DFT results

PBEsol run on Bi1 Ga1 Hf2 Pt2 (P-4m2) (remark: without LO-TO splitting) finished: highest-frequency Γ mode without LO–TO splitting = 185 1/cm
HSE06+D3(BJ) run on CS14 (R-3m), at 6 GPa finished: lowest Γ-point phonon frequency excluding acoustic modes (imaginary reported as negative) = 36.48 1/cm
PBEsol run on Ga3 Gd1 Pd2 (P6/mmm) finished: computed band-gap energy = 0.00 eV
LAK run on Cr1 Mo1 N2 (P-3m1) finished: average DOS within approximately ±0.2 eV of the Fermi level = 0.639 states/eV per atom, Fermi velocity averaged over the Fermi surface = 4.482 10⁵ m/s
PET-OMAD-S (machine-learned potential) run on C2 Sn1 Ta4 Zn1 (P-6m2) finished: elastic stiffness constant C44 = 84.12 GPa, Hill-averaged Poisson ratio = 0.313, isotropic aggregate V_P = 4.550 km s⁻¹, polycrystalline transverse sound velocity = 2.375 km s⁻¹, Debye characteristic temperature from elastic data = 323.4 K
r²SCAN run on Cd1 Ni2 Sc3 (P4/mmm) finished: average volume per atom = 17.6 A^3/atom
HSE06 run on Br1 Cl3 Cr1 Cu1 (P1) (remark: not the ground state) finished: E_form = -0.94 eV atom⁻¹
r²SCAN run on Pb4 S3 Se2 Sn1 (I4/mmm) finished: hole conductivity effective mass (directional harmonic mean) = 0.142 m_e
MS0 run on Mn1 O6 Sc1 Ti2 (R3) finished: net magnetization = 0.60 μB/atom
rVV10 run on C4H9N7 (P21/m), at 4 GPa (remark: doubtful) finished: hole conductivity effective mass (directional harmonic mean) = 6.120 m_e
HSE06 run on SrRuFeO6 (P-31c) finished: net magnetization = 0.67 μB/atom
r²SCAN run on MnP (Pnma) finished: net magnetization = 0.81 μB/atom; vs experimental value: saturation moment per atom 0.645 μB (0 K)